compound & space group & method & larger of the electron and hole Fröhlich coupling constants, using r2SCAN phonons \\
\hline
AgAlCuIn₂LiMg₄S₁₀ & P1, No. 1 & r2SCAN's bands and phonons, by Fröhlich's formula & 3.2 \\